Computed values

| Formula | Symmetry | Method | Formation energy [eV per atom] |
|---|---|---|---|
| Sn$_2$OF$_2$ | C2/m | r2SCAN | -2.00 |